Computed values

The reaction Ti-O + HF → Ti-F + H-O of one molecule with one Ti-O bond in amorphous TiO2 (at one 2.17 Å bond picked as typical, with the attacked Ti bonded to 6 O, and the leaving O to 3 Ti at angles of 102° and 112° to the bond, in the product) was studied in r2SCAN+rVV10 (remark: a learned potential made the glass; other bonds change too; the molecule splits at another bond first; the attacked bond doesn't fully break), where its Bader effective charge of the Ti being attacked equals 2.33 e, its AIM charge on the departing oxygen atom equals -1.32 e, its net Bader charge on the reacting molecule's F equals -0.74 e and its transferred-H Bader charge equals 0.65 e.